CaPb2As2 [R-3m, rhombohedral] by r2SCAN+rVV10 → formation energy -0.7 eV atom⁻¹
Tl (thallium metal) [Im-3m, cubic] by r2SCAN meta-GGA → volume-normalised absorption cross-section of a small spherical particle in water over 400–700 nm 12 μm²/μm³, volume-normalised absorption cross-section of a small spherical particle in water over 700–1350 nm 2.9 μm²/μm³
4H-silicon carbide by r2SCAN meta-GGA → Pugh's ratio B/G 1.13, P-wave velocity VP 12.4 km/s, speed of sound (transverse waves) 7.92 km/s, vm 8.71 km/s, Debye temperature (ΘD) 1191 K, minimum lattice thermal conductivity 3.3 W/(m·K); vs experimental value: longitudinal speed of sound 13.5 km/s (4H), Debye temperature 1300 K (4H, 300 K); SiC (phase not stated): transverse speed of sound 7.43 km/s (ultrasonic)
W5Si3-type pentavanadium trisilicide by r2SCAN meta-GGA → worst-axis ρ0λ 26.8 ×10⁻¹⁶ Ω m²
TiPt2Zn [Pmmn, orthorhombic] by r2SCAN meta-GGA → shortest Ti–Pt bond length 2.65 Å, shortest Pt–Zn bond length 2.71 Å
SrMgCu [C2/m] by r2SCAN meta-GGA → ⟨q_Bader⟩(Sr) 1.23 e, ⟨q_Bader⟩(Mg) 0.33 e, ⟨q_Bader⟩(Cu) -1.57 e
YPd4Ag [F-43m, cubic] by r2SCAN meta-GGA → yttrium electric field gradient (Vzz) 0.00 ×10²¹ V/m², palladium electric field gradient (Vzz) -5.10 ×10²¹ V/m², palladium electric field gradient (EFG) asymmetry parameter 0.00, absolute value of the nuclear quadrupole coupling constant of palladium 81.3 MHz, highest pure quadrupole resonance frequency of palladium 24.4 MHz, silver electric field gradient (Vzz) 0.00 ×10²¹ V/m²
Sc3NiIr2 [P4/mmm, tetragonal] by r2SCAN meta-GGA → DOS at EF with SOC 0.46 per eV per atom, E_coh with spin-orbit coupling 5.79 eV atom⁻¹
KNiPO4 (potassium nickel phosphate) [Pna2_1, orthorhombic] by HSE06 hybrid DFT → calculated minimum vertical gap between the valence and conduction bands 4.75 eV
Ce5P4S [Immm, orthorhombic] by r2SCAN meta-GGA → electron occupation of the 5d subshell per cerium atom 2.0, electron occupation of the 4f subshell per cerium atom 1.2, centroid of the occupied Ce 4f PDOS (EF = 0) -0.41 eV, electron occupation of the 3p subshell per phosphorus atom 3.8, centroid of the occupied P 3p PDOS (EF = 0) -2.42 eV, electron occupation of the 3p subshell per sulfur atom 4.6
CrNb2Se6 [P-1, triclinic] by r2SCAN+rVV10 → shear modulus μ 19.2 GPa, Young's modulus 48.4 GPa, Poisson ratio 0.26, mass density 5.78 g cm⁻³, bulk modulus B 30.4 GPa, universal elastic anisotropy index 4.6
SrPbMn2Cl8 [I-4m2, tetragonal] by r2SCAN+U+rVV10 → occupied Cl 3p band center relative to the valence band maximum -2.10 eV
WFeRh2 [I4/mmm, tetragonal] by r2SCAN meta-GGA → worst-axis ρ0λ 8.79 ×10⁻¹⁶ Ω m², spin polarization of the current -7 %
YInSnCl6 [P312] by r2SCAN+rVV10 → shortest Y–Cl bond length 2.64 Å, shortest Sn–Cl bond length 2.83 Å, shortest In–Cl bond length 3.14 Å
CaTe [P63/mmc] by r2SCAN+rVV10 shifted to the HSE06 gap → calculated absorption onset relative to the band gap 0.68 eV, E_onset (direct absorption, α = 10/μm) 3.56 eV, direct absorption coefficient at 589 nm 0.00 per μm, photovoltaic efficiency limit of a 0.5 μm film from direct optical transitions 3.5 %
TaSBr [F-43m] by r2SCAN shifted to the HSE06 gap → zero-frequency electronic refractive index 2.84, clamped-ion dielectric permittivity ε(∞) 8.09, index of refraction n for 589 nm light 3.11, E_onset (direct absorption, α = 1/μm) 1.26 eV, calculated absorption onset relative to the band gap 0.45 eV, E_onset (direct absorption, α = 10/μm) 1.60 eV